Simulation summary

Task: estimate the ωB97M-V/SMD//B3LYP-D4 result for TS2 for cleavage of the Ga–N bond of the GaN model cluster GaCl$_{2}$(H$_{2}$O)-NH$_{2}$ by HCl in water (3 further explicit waters, etchant at 1 mol/L, its parts already together, a path on which the metal first binds the new group; at this point: Ga-N breaks and H transfer).
Answer: Ga-N Wiberg bond order (bond to the leaving group) 0.15